## Hf2AlSi2 (space group P4/mbm)
r²SCAN+rVV10 results
crystallographic density Dx: 8.85 g/cm³
energy relative to competing phases: 114 meV atom⁻¹
atomization energy per atom: 5.94 eV per atom
DOS at the Fermi level: 0.62 per eV per atom

## tetragonal NaGdO₂ (space group I4₁/amd, No. 141)
PBEsol, at the ground state's structure results
Ce(III) 5d level depth below EC (est.): -0.10 eV

## BaMgP2O7 (space group P21/c)
r²SCAN+U ΔSCF, scaled to measurement results
estimated lowest 4f→5d absorption energy of Ce³⁺: 4.46 eV

## cubic BaSrCaMoO₆ (space group F4̄3m, No. 216)
HSE06 hybrid DFT results
calculated band gap: 3.5 eV

## thiogallate-type Hg₂SnSe₄
HSE06 hybrid DFT results
calculated band gap: 1.1 eV

## Nowotny–Juza LiZnN
the study of doping limits (r²SCAN, against HSE06's band edges) results
n-type doping limit (E_CBM − EF): 0.75 eV
p-type Fermi level limit above Ev: 0.02 eV
larger of the n-type and p-type doping limits: 0.75 eV

## Zr2NiAl3 (space group R-3m), (01-12) surface
r²SCAN+rVV10 results
γ_surf: 2.2 J m⁻²

## orthorhombic YPdAg (space group Cmcm, No. 63)
r2SCAN meta-GGA results
V/N: 20 Å³ per atom

## H-phase Ti₂CS, (101̄2)-oriented surface
r²SCAN+rVV10 results
work function Φ: 3.3 eV

## rhombohedral YInSe₃ (space group R3m, No. 160)
r²SCAN+rVV10 results
modulus of rigidity: 19 GPa
Young's modulus: 47 GPa

## cubic Ni₂Zn₃Si (space group Fd3̄m, No. 227)
r2SCAN meta-GGA results
crystallographic density Dx: 7.64 g/cm³
energy relative to competing phases: -22 meV atom⁻¹
atomization energy per atom: 3.39 eV per atom
DOS at the Fermi level: 0.28 per eV per atom

## monoclinic Sc₂GeO₅ (space group C2/c, No. 15)
DD-r²SCANH with spin-orbit coupling results
DD-r²SCANH Eg(min. direct) − Eg(fundamental): 0.01 eV

## 1T-GeTe₂, neutral germanium vacancy
r²SCAN+rVV10 results
net magnetic moment of the vacancy supercell relative to the pristine supercell: 0.00 μB

## monazite LaPO₄
HSE06 hybrid DFT results
calculated direct band gap: 7.68 eV
experiment: band gap = 8.7 eV

## orthorhombic Pm₃Au₅ (space group Cmcm, No. 63), (110)-oriented surface
the study of adsorption in HSE06 (starting from r²SCAN's structures) results
H adsorption energy (HSE06): -0.237 eV
energy of adsorption of CO from the Heyd–Scuseria–Ernzerhof (HSE06) functional: -0.41 eV
ΔE_ads(H) − ΔE_ads(CO) (HSE06): 0.17 eV

## trigonal Sr₃Al₃Ge₂SbO₁₄ (space group P321, No. 150)
HSE06 hybrid DFT results
calculated band gap: 5.5 eV